| Crystal | Case | Functional | Remark | Result |
|---|---|---|---|---|
| InGaZnO4 in the amorphous state | Zn atom (bonded to 4 O; 3.56 Å from the defect) at an O vacancy holding one H (charge -1; as H on metal; the missing O was bonded to 3 In and 1 Zn; nearest metals Zn at 1.7 Å, In at 2.0 Å, In at 2.3 Å, In at 2.3 Å and Zn at 3.0 Å) | HSE06 on r2SCAN geometries | such values missed their lab check; a learned potential made the glass; it may ionize in a larger cell; metals trap two of the electrons, and in HSE06 such forms are almost never as stable as charge +1 | ⁶⁷Zn quadrupole coupling constant (C_Q) -13.2 MHz |
| amorphous 2:2:1 indium-gallium-zinc oxide | Zn atom (bonded to 5 O; 2.55 Å from the defect) at interstitial H (charge +1; as a hydroxyl; nearest metals Ga at 2.4 Å, Zn at 2.5 Å, Ga at 2.5 Å, Ga at 2.8 Å and In at 2.9 Å) | r2SCAN | such values missed their lab check; a learned potential made the glass; includes a lasting rearrangement of the glass | ⁶⁷Zn quadrupole coupling constant (C_Q) 15.1 MHz; electric-field-gradient (EFG) asymmetry η 0.35 |
| amorphous indium-zinc oxide (1:2 In:Zn) | Zn atom (bonded to 5 O; 2.87 Å from the defect) at an O vacancy holding one H (charge +1; as H on metal; the missing O was bonded to 4 In; nearest metals In at 1.9 Å, In at 2.2 Å, In at 2.5 Å, Zn at 2.9 Å and In at 2.9 Å) | LAK on r2SCAN geometries | such values missed their lab check; a learned potential made the glass | ⁶⁷Zn quadrupole coupling constant (C_Q) 13.1 MHz |
| amorphous 1:3:6 indium-gallium-zinc oxide | Zn atom (bonded to 4 O at 1.97 to 2.06 Å), quenched sample no. 1, free of defects | LAK on r2SCAN geometries | such values missed their lab check; a learned potential made the glass | ⁶⁷Zn quadrupole coupling constant (C_Q) 22.9 MHz |